[HSE06] InAlP2 (space group P-4m2), Ru on the Al site (Ru_Al): nearest-neighbour distance dNN of Ru (neighbour: P), charge +1 = 2.28 Å, off-center displacement of Ru (charge state +1) = 0.00 Å, nearest-neighbour distance dNN of Ru (neighbour: P), charge 0 = 2.30 Å, off-center displacement of Ru (charge state 0) = 0.13 Å, nearest-neighbour distance dNN of Ru (neighbour: P), charge -1 = 2.34 Å, off-center displacement of Ru (charge state -1) = 0.00 Å